compound & system & functional & remark & result \\
\hline
surface step CH$_{3}$OH* + O* → CH$_{3}$O* + OH* on an Mo(110) slab carrying 10.7 preadsorbed O atoms per nm² & in-plane cell area 1.12 nm² & optB88-vdW//rev-vdW-DF2 & the same calculation in rev-vdW-DF2 missed its lab check on clean surfaces' barriers; the layer rearranges into a lower form than its reference; the layer has a lower arrangement that the search missed; the layer rearranges into a higher form than its reference, and a lower one may exist & activation barrier for the back reaction starting from separately adsorbed products 1.41 eV \\
the reaction CH3OH* → CH3O* + H* on Ru(10-15) precovered with 5.9 C2H5 per nm² & 1.35 nm² cell & r2SCAN+rVV10//rev-vdW-DF2 & the same calculation in rev-vdW-DF2 missed its lab check on clean surfaces' barriers; the layer rearranges into a higher form than its reference, and a lower one may exist; the layer rearranges into a lower form than its reference; the layer has a lower arrangement that the search missed; the search may have missed a lower arrangement of the layer & activation barrier for the back reaction starting from separately adsorbed products 1.13 eV \\
reaction Si$_{3}$H$_{8}$* → SiH$_{3}$SiH$_{2}$SiH$_{2}$* + H* on Ru/Si-terminated CsCl-type RuSi(110) precovered with 12.3 O per nm² & in-plane cell area 0.97 nm² & optB88-vdW//rev-vdW-DF2 & the same calculation in rev-vdW-DF2 missed its lab check on clean surfaces' barriers; the surface itself rearranges; an adsorbed state may be short-lived; the layer rearranges into a lower form than its reference; the layer has a lower arrangement that the search missed; counts from the reactant's rearranged layer; the search may have missed a lower arrangement of the layer; may include a further rebuilding of the surface & activation barrier for the back reaction starting from separately adsorbed products 0.50 eV \\
SiHCl$_{2}$–Cl bond-breaking step SiHCl$_{3}$* → SiHCl$_{2}$* + Cl* on Si-terminated Mo$_{3}$Si(110) with 3.7 N(CH$_{3}$)$_{2}$ nm⁻² preadsorbed & in-plane cell area 1.35 nm² & r2SCAN+rVV10//rev-vdW-DF2 & the same calculation in rev-vdW-DF2 missed its lab check on clean surfaces' barriers; the layer rearranges into a higher form than its reference, and a lower one may exist; the barrier may be too high, as the path starts above the reactants' lowest state; the search may have missed a lower arrangement of the layer; a lower path may have been missed; DFT didn't follow the whole path & activation barrier for the back reaction starting from separately adsorbed products 2.03 eV \\
reaction SiH2Cl2* → SiHCl2* + H* on Si-terminated IrSi(011) (axes b < a < c) precovered with 2.5 CH2CHCH2 per nm² & in-plane cell area 1.57 nm² & RPBE//rev-vdW-DF2 & - & activation barrier for the back reaction starting from separately adsorbed products 2.00 eV; apparent activation energy relative to the gas-phase reactant 1.61 eV; ΔΔE_TS (covered − clean, each vs. gas phase) 1.24 eV \\
reaction HI* → H* + I* on Rh(111) precovered with 1.9 (MeCp) per nm² & in-plane cell area 1.57 nm² & rev-vdW-DF2 & this method missed its lab check on clean surfaces' barriers; the saddle is mainly another motion than the bond's breaking & activation barrier for the back reaction starting from separately adsorbed products 2.07 eV \\
reaction Co(CH3CH(CH3)NCHCNCH(CH3)CH3)* → Co* + CH3CH(CH3)NCHCNCH(CH3)CH3* on Co/Si-terminated CoSi(100) precovered with 12.8 Si per nm² & in-plane cell area 1.56 nm² & RPBE//rev-vdW-DF2 & the surface itself rearranges; the layer rearranges into a higher form than its reference, and a lower one may exist; the path may rise further; only an estimate, as no saddle converged & activation barrier for the back reaction starting from separately adsorbed products 1.82 eV \\
reaction RhCl(CO)* → RhCl* + CO* on Si-terminated MnP-type RhSi(011) (b < a < c) with 15.2 Si per nm² preadsorbed & in-plane cell area 1.58 nm² & r2SCAN+rVV10//rev-vdW-DF2 & the same calculation in rev-vdW-DF2 missed its lab check on clean surfaces' barriers; the surface itself rearranges; the barrier may be too high, as the path starts above the reactants' lowest state & activation barrier for the back reaction starting from separately adsorbed products 0.70 eV \\
cleavage of adsorbed SiH$_{2}$I$_{2}$ to adsorbed SiH$_{2}$I plus adsorbed I on Ni-terminated δ-Ni$_{2}$Si(100) (b < a < c) precovered to 22.9 Ni per nm² & in-plane cell area 1.05 nm² & optB88-vdW//rev-vdW-DF2 & the same calculation in rev-vdW-DF2 missed its lab check on clean surfaces' barriers; an adsorbed state may be short-lived; the saddle is mainly another motion than the bond's breaking; further bonds break past the saddle & activation barrier for the back reaction starting from separately adsorbed products 2.47 eV \\
the reaction Si3H8* → SiH3SiHSiH3* + H* on Si-terminated CoSi2(111) precovered with 1.3 iPr-amd per nm² & 1.49 nm² cell, iPr-amd: N,N'-diisopropylacetamidinate & rev-vdW-DF2 & this method missed its lab check on clean surfaces' barriers; an adsorbed state may be short-lived & activation barrier for the back reaction starting from separately adsorbed products 1.53 eV \\
Si$_{3}$H$_{8}$* dissociation to SiH$_{3}$SiH$_{2}$SiH$_{2}$* + H* on the Ni/Si termination of NiSi(111), EtCp-precovered at 1.9 nm⁻² & in-plane cell area 1.54 nm² & RPBE//rev-vdW-DF2 & a lower path, on which other bonds change too, may exist & activation barrier for the back reaction starting from separately adsorbed products 2.15 eV; apparent activation energy relative to the gas-phase reactant 1.47 eV \\
BH$_{3}$(a) → BH$_{2}$(a) + H(a) on the Ir(111) surface with a preadsorbed chlorine density of 7.8 atoms/nm² & in-plane cell area 1.03 nm² & RPBE//rev-vdW-DF2 & the layer rearranges into a higher form than its reference, and a lower one may exist; an adsorbed state may be short-lived; the search may have missed a lower arrangement of the layer; the saddle is mainly another motion than the bond's breaking; further bonds break past the saddle; the top lies below the separated reactants or products & activation barrier for the back reaction starting from separately adsorbed products -0.05 eV \\